crystal, case, functional, remark, Arrhenius activation energy of the surface reaction starting from the adsorbed state at 250 °C [eV], log10(k/s⁻¹) from the adsorbed state at 250 °C, log10 of the backward rate constant (s⁻¹) at 250 °C, EA (Arrhenius) for volatile product desorption at 250 °C [eV], log10[k_des(product) (s⁻¹)] at 250 °C, log10 of the reactive sticking probability at 250 °C
amorphous SiO2 with 4.1 OH per 100 Å² of surface, "reaction O-H* + AlMe3 → O-AlMe2* + CH4 (AlMe3 = trimethylaluminium) at a full inhibitor layer of (dimethylamino)trimethylsilane (bound by SiMe3(NMe2) + H* → SiC3H9* + C2H7N; 2.8 per nm²), less one molecule per cell,, 1.45 nm² slab cell, gas phase at 10 Pa", transition-state theory on rev-vdW-DF2//r2SCAN+rVV10, not checked against measurements; one patch of a glass that a learned potential made; the slab has a lower form; with estimated vibrations, 0.66, 6.8, -11.5, 0.09, 12.1, -5.4